Task: estimate the BEEF-vdW on rescaled rev-vdW-DF2 geometries result for a single Pd_Si defect 0.5 Å beneath the Si-terminated t-MoSi2(112) surface (remark: the same calculation in rev-vdW-DF2 missed its lab check on pure metals).
Answer: substitution energy (Pd taken from solid Pd, Si returned to solid Si) -0.14 eV and segregation energy (from the like site 4.4 Å deep, negative if this site is favored) -2.49 eV